Calculated properties

r2SCAN gives Fe2AlB2 (No. 65) an imaginary part of the interband dielectric function at 3 eV of 14 and an imaginary part of the interband dielectric function at 5 eV of 11. r2SCAN+U gives Magnéli phase Ti6O11 (P-1) a C24 of 15.8 GPa, a C25 of 0.3 GPa, a C26 of -3.3 GPa, a C34 of 0.2 GPa, a C35 of -3.8 GPa and a C36 of -16.8 GPa.